Relaxed structures from a DFT study of N on O's site next to interstitial H in La2O3 (P-3m1); on the O site with 6 La at a mean 2.73 Å

They can include metastable forms, forms that only their symmetry keeps from distorting, and reference structures, such as a clean host or a free molecule. Many lattices were held, and may come from another functional. Learned potentials proposed many of the starting structures, and made any amorphous part.

A supercell with the defect (1 H, 48 La, 1 N and 71 O atoms, charge -1, net moment 1 μB), relaxed in HSE06:
121
Lattice="0 13.6321 0 11.8057 -6.816 0 0 -6.816 -12.254" pbc="T T T"
O 9.801 -10.201 -12.241
O 9.845 -3.467 -12.24
O 2.004 -3.385 -12.241
O 0 0.003 -12.24
O 1.961 3.35 -12.24
N 0.001 6.809 -12.17
La 9.839 -7.96 -10.721
La 5.903 -7.948 -10.734
La 0 -4.553 -10.734
La 3.937 -4.54 -10.739
La 7.884 -4.548 -10.732
La 1.967 -1.143 -10.721
La 5.903 -1.132 -10.734
La 9.849 -1.136 -10.735
La 0 2.262 -10.727
La 3.922 2.268 -10.732
La 7.869 2.276 -10.739
La 1.956 5.68 -10.735
O 7.87 -9.079 -10.069
O 1.983 -5.674 -10.062
O 5.912 -5.679 -10.081
O 9.835 -5.692 -10.059
O 0 -2.27 -10.07
O 3.936 -2.263 -10.069
O 7.866 -2.276 -10.092
O 1.971 1.124 -10.059
O 5.893 1.136 -10.081
O 9.823 1.142 -10.062
O 0 4.52 -10.051
O 3.941 4.54 -10.092
O 5.899 -7.953 -8.303
O 9.843 -7.958 -8.277
O 0 -4.551 -8.287
O 3.946 -4.537 -8.297
O 7.874 -4.541 -8.298
O 1.962 -1.141 -8.277
O 5.907 -1.137 -8.303
O 9.842 -1.138 -8.292
O 0 2.254 -8.271
O 3.932 2.275 -8.298
O 7.86 2.279 -8.297
O 1.964 5.679 -8.292
La 7.876 -2.268 -7.651
La 3.93 4.548 -7.651
La 5.906 -5.684 -7.649
La 9.83 -5.683 -7.625
La 0 -2.287 -7.627
La 3.935 -2.268 -7.632
La 1.976 1.134 -7.625
La 5.901 1.132 -7.649
La 9.826 1.138 -7.648
La 0 4.53 -7.631
La 7.871 4.548 -7.632
La 1.98 7.955 -7.648
O 7.842 -6.807 -6.154
O 3.964 0.009 -6.154
O 1.977 -3.435 -6.143
O 5.905 -3.401 -6.128
O 9.814 -3.397 -6.143
O 0 -0.011 -6.087
O 7.865 0.001 -6.147
O 1.992 3.419 -6.143
O 5.901 3.416 -6.128
O 9.829 3.38 -6.143
O 0 6.804 -6.11
O 3.941 6.817 -6.147
La 9.877 -7.938 -4.562
La 3.924 -4.538 -4.615
La 7.836 -4.519 -4.629
La 9.842 -1.15 -4.617
La 1.929 -1.122 -4.562
La 5.897 -1.126 -4.617
La 0 2.223 -4.562
La 3.97 2.297 -4.629
La 7.882 2.278 -4.615
La 1.965 5.666 -4.617
La 5.909 5.69 -4.617
La 0 9.036 -4.63
O 9.77 -5.648 -3.98
O 3.939 -2.271 -3.974
O 7.866 -2.257 -3.963
O 5.916 1.137 -3.964
O 9.826 1.121 -3.963
O 2.036 1.168 -3.981
O 0 4.535 -3.974
O 7.867 4.545 -3.974
O 3.941 4.56 -3.963
O 1.98 7.937 -3.964
O 5.89 7.954 -3.964
O 0 11.275 -3.979
O 7.846 -4.526 -2.187
O 5.909 -1.129 -2.176
O 9.838 -1.137 -2.178
O 3.96 2.29 -2.187
O 7.871 2.269 -2.174
O 1.968 5.679 -2.178
O 5.897 5.687 -2.176
O 0 9.048 -2.188
O 3.935 9.085 -2.175
O 2.043 -1.187 -2.149
O 0 2.353 -2.15
O 9.764 5.629 -2.149
La 9.813 -5.672 -1.563
La 1.993 1.144 -1.563
La 0 11.322 -1.562
La 3.963 -2.283 -1.517
La 7.875 -2.267 -1.517
La 5.902 1.136 -1.518
La 9.833 1.132 -1.516
La 3.931 4.549 -1.517
La 7.843 4.533 -1.517
La 0 4.565 -1.515
La 1.973 7.948 -1.516
La 5.904 7.952 -1.518
H 0 -0.007 -0.965
O 5.917 -3.407 0
O 3.975 0.027 0
O 7.879 0.001 -0.001
O 5.889 3.409 0
O 3.927 6.817 -0.001
O 7.831 6.843 0.001
